Calculated properties

Task: estimate the r2SCAN+rVV10//rev-vdW-DF2 result for the reaction Rh(acac)(cod)* → Rh(cyclo[CH2CH2CHCHCH2CHCHCH])(acac)* + H* on Rh(111) precovered with 2.5 CH3 per nm² (1.57 nm² cell, acac: acetylacetonate, cod: 1,5-cyclooctadiene) (remark: the same calculation in rev-vdW-DF2 missed its lab check on clean surfaces' barriers; the layer rearranges into a higher form than its reference, and a lower one may exist; the search may have missed a lower arrangement of the layer; the slab's lower magnetic state isn't used).
Answer: activation barrier relative to the adsorbed reactant 0.83 eV

Q: What does RPBE//rev-vdW-DF2 give for the elementary step cyclo[CCHCHCHCHCH]* → cyclo[CCCHCHCHCH]* + H* on the Mo(321) surface?
A: The activation barrier relative to the adsorbed reactant is 0.51 eV.

Q: What does r2SCAN+rVV10//rev-vdW-DF2 give for the decomposition of surface-bound CH3N to surface-bound CH3 and nitrogen adatom on Ru(10-15) (remark: the same calculation in rev-vdW-DF2 missed its lab check)?
A: The activation barrier relative to the adsorbed reactant is 1.36 eV.